Simulation summary

bare (0001) face of beta-Si3N4, surface N atom (bonded to H and 2 Si; 0.3 Å below the adsorbate-free surface's top heavy atom) beside reacted HBr (split into Br (on Si) and H (on N)), surface coverage 0.67 nm⁻²
functional: r²SCAN ΔSCF on r²SCAN+rVV10 geometries
remark: its lab check passed, but had no case like this; the surface is metastable, as it has a lower form; other products may be lower
core-level N 1s binding energy (from the vacuum level of the adsorbate-free surface, calibrated to one measured line): 403.51 eV
core-level N 1s binding-energy shift (relative to the substrate's own line): 0.88 eV
initial-state part of the N 1s shift (relative to the substrate's own line): 0.36 eV
final-state (screening) part of the N 1s shift (relative to the substrate's own line): 0.52 eV

AlMe3 adsorbed on a free monolayer of MoS2, intact molecule, surface coverage 0.72 nm^-2
functional: r²SCAN+rVV10
remark: not checked against measurements; counts from the monomer, though the vapour can be largely dimers
adsorption energy (negative if bound): -0.54 eV

Dy2O3 (Ia-3), substitutional C on the Dy site, 24d site, 6-fold O coordination, mean distance 2.28 Å
functional: DFT-HSE06
distance from the C atom to its nearest neighbour, O (charge +1): 1.27 Å
displacement of the C atom from the lattice site (charge +1): 1.18 Å
distance from the C atom to its nearest neighbour, O (charge -1): 1.30 Å
displacement of the C atom from the lattice site (charge -1): 1.73 Å
distance from the C atom to its nearest neighbour, O (charge -3): 1.48 Å
displacement of the C atom from the lattice site (charge -3): 2.22 Å

freestanding Hf0.5Zr0.5O2 membrane with (-111) faces and 2 cation layers, derived from the monoclinic P21/c polymorph, Hf and Zr on alternate atomic planes, top and bottom surfaces each with 4 × (2 F in place of one O) per 44 Å² cell
functional: r²SCAN+rVV10
remark: not checked against measurements; it may have no barrier to the lower form; only metastable
mean bond length of O bound to 3 cations (at the face with the higher vacuum level): 2.05 Å
mean Bader charge of O bound to 3 cations (at the face with the higher vacuum level): -1.28 e
mean bond length of O bound to 4 cations (at the face with the higher vacuum level): 2.18 Å
mean Bader charge of O bound to 4 cations (at the face with the higher vacuum level): -1.34 e

gas-phase dissociation SiHMe(OEt)2⁺ → SiMe(OEt)2⁺ + H
functional: ωB97M-V//ωB97X-D3(BJ)
remark: not checked against measurements
dissociation energy at 0 K: 0.32 eV

monoclinic P21/c HfO2 with 6.25% cation-site Ba doping and 3.12% of O sites vacant for charge compensation, no applied stress, one SQS realization with cell contents Hf30Ba2O62
functional: r²SCAN+rVV10
mean Born effective charge of Ba: 2.85 e
mean Born effective charge of Hf: 5.10 e
mean Born effective charge of O: -2.56 e

N at the coincidence interface of Mo(110) with Ru(0001), one solute atom per 1.05 nm², matched at 15:16 surface cells, rotated by 24.7°, Ru strained by 3% and 0.9%
functional: DFT-r2SCAN
remark: not checked against measurements; an idealized interface, with no sites tried inside the Ru
free-surface segregation energy from an interstitial site in bulk Mo (negative if bound) (solute on the Mo fracture surface): -2.53 eV

a-InGaZnO4 obtained at a quenching rate of 3 K ps⁻¹, O atom (bonded to 1 In, 1 Ga and 2 Zn; 2.98 Å from the defect) at an O vacancy (charge 0; the missing O was bonded to 1 In and 2 Ga; nearest metals Ga at 1.5 Å, Ga at 1.7 Å, In at 2.4 Å, In at 3.2 Å and Ga at 3.6 Å)
functional: LAK on r²SCAN geometries
remark: such values missed their lab check; a learned potential made the glass
quadrupole coupling C_Q of ¹⁷O: 3.05 MHz

HfO2 in the tetragonal P42/nmc phase with 6.25% magnesium and 12.5% tantalum substitution on the cation sublattice, no applied stress, one SQS realization with cell contents Hf26Ta4Mg2O64
functional: r²SCAN+rVV10
remark: the tetragonal cell is distorted, and is tetragonal only on average
volume per cation site: 32.77 Å³

B4C (Cm), interstitial Na
functional: DD-RSH-CAM
remark: this charge state isn't settled
distance from the Na atom to its nearest neighbour, B (charge -1): 2.01 Å

monoclinic HfO2 (P2_1/c, #14), Y at the Hf position (YHf), charge +1, spin 1, about C1 symmetry, nucleus: Hf with 7 O at 2.04 to 2.18 Å, 3.82 Å from the atom with the most spin
functional: DFT-HSE06
remark: a lower, rearranged state exists
net spin on the atom (in its Voronoi cell): -0.026 electrons
net s spin on the atom (in its PAW sphere): -0.001 electrons
net p spin on the atom (in its PAW sphere): -0.001 electrons
net d spin on the atom (in its PAW sphere): -0.027 electrons

(11-20)-plane 180° domain wall of wz-AlP, (11-20) armchair IDB, ε_xx = ε_yy = -3% with z ∥ c
functional: r²SCAN+rVV10
remark: not checked against measurements
wall energy: 306.1 mJ/m²
barrier for the whole wall to move one step: 294.3 mJ/m²
change in polarization across the wall: 198.1 μC/cm²

W(110) (clean surface), C atom (in C5H15N2Si; bonded to 3 H and N; one of 4 alike) of reacted SiMe2(NMe2)2 (split into C5H15N2Si (on W) and CH3 (on W)), surface coverage 0.88 nm⁻²
functional: PBEsol ΔSCF on r²SCAN+rVV10 geometries
remark: its lab check passed, but had no case like this; other products may be lower; the hole is probably overscreened in this small cell; a charge-transfer final state, so the main line may lie higher
core-level C 1s binding energy (from the Fermi level, calibrated to one measured line): 286.05 eV

3C-SiC (F-43m, #216), B at the C position (BC), 3C polytype, charge 0, spin 1/2, about C1 symmetry, nucleus: Si with 3 C at 1.89 to 1.90 Å and 1 B at 1.92 Å, 1.92 Å from the atom with the most spin
functional: r²SCAN on HSE06 geometries
remark: the isotropic part lacks core polarization
isotropic ²⁹Si hyperfine coupling a: 20.9 MHz
axial ²⁹Si hyperfine coupling b (A∥ = a + 2b): -0.30 MHz

clean anatase TiO2(101) with adsorbed CF3, intact molecule, surface coverage 0.86 nm^-2
functional: r²SCAN+rVV10
remark: a self-trapped state could be lower; the gap nearly closes, so it's sensitive to the cell and method
shortest bond from adsorbate C to surface O: 1.32 Å
largest change in C-F bond length on adsorption: 0.027 Å

A15 Nb3Os (Pm-3n), r2SCAN structure
functional: DFT-HSE06
mean Fermi velocity: 5.99 ×10⁵ m/s

a Si vacancy with added H near the interface of HfO2/SiO2 on Si0.75Ge0.25(001) strained to Si, 3.1 Å into the Si0.75Ge0.25 from interface 1, the upper (001) face of Si0.75Ge0.25 against SiO2
functional: TASK
remark: one site in one model; a metastable level in HSE06; the same calculation in HSE06 missed its lab check
transition level above valence band of Si0.75Ge0.25 (0/-1): 0.27 eV

the gas-phase dissociation SiH(SiH3)2⁻ → Si(SiH3)2 + H⁻
functional: ωB97M-V//ωB97X-D3(BJ)
remark: not checked against measurements
dissociation energy at 0 K: 4.43 eV

SiH* → H* + Si* on CO-precovered Rh(111) (7.9 CO/nm²), 1.01 nm² of surface per periodic cell
functional: r²SCAN+rVV10//rev-vdW-DF2
remark: not checked against measurements; the slab's lower magnetic state isn't used
reaction energy (each species adsorbed separately): 0.19 eV

ring-opening step cyclo[CCCHCHCH]* → CHCHCHCC* on the Al-terminated RuAl(100) surface
functional: harmonic transition-state theory on optB88-vdW//rev-vdW-DF2
remark: the same calculation in rev-vdW-DF2 missed its lab check on barriers
log10 of the forward rate constant in s⁻¹ (200 °C): -4.8
log10 of the forward rate constant in s⁻¹ (300 °C): -1.6
log10 of the forward rate constant in s⁻¹ (400 °C): 0.7
log10 of the backward rate constant in s⁻¹ (300 °C): 8.9

a-In-Ga-Zn-O (In:Ga:Zn = 4:2:3) containing an H_i defect, 168-atom model no. 6
functional: HSE06 + transition-state theory with r²SCAN prefactors
remark: a learned potential made the glass; the activation energy is too high, to judge by measurements
log10 of the defect's diffusivity in cm²/s (charge +1, at 100 °C): -17.1
log10 of the defect's diffusivity in cm²/s (charge +1, at 200 °C): -13.7
log10 of the defect's diffusivity in cm²/s (charge +1, at 300 °C): -11.5
log10 of the defect's diffusivity in cm²/s (charge +1, at 400 °C): -10.0

loss of one F ligand from Al(N(CH3)2)F2* to form Al(N(CH3)2)F* + F* on γ-TiAl(110) (Al-terminated)
functional: r²SCAN+rVV10//rev-vdW-DF2
remark: this method puts whole depositions too far uphill; the slab's lower magnetic state isn't used
reaction energy (each species adsorbed separately): 0.60 eV

methylated amorphous SiO2 (a model of SiOCH), with 2.8 Si-CH3 and 1.4 OH per nm², reaction OH* + PhSH → SPh* + H2O (PhSH = benzenethiol), 1.45 nm² cell
functional: rev-vdW-DF2//r²SCAN+rVV10
remark: r2SCAN+rVV10 missed its lab check on barriers; one patch of a glass that a learned potential made; the slab may have a lower form
activation barrier (from the adsorbed state): 1.75 eV
transition-state energy (relative to the separated reactants): 0.97 eV

wurtzite AlN with P on 4.17% of the anion sites, stress-free, Al48P2N46 cell, single domain
functional: r²SCAN+rVV10
remark: this method missed its lab check
piezoelectric constant d33: 5.2 pm/V
piezoelectric constant d31: -2.0 pm/V
piezoelectric constant d15: -2.5 pm/V
piezoelectric constant d33,f of a clamped film (along c): 4.07 pm/V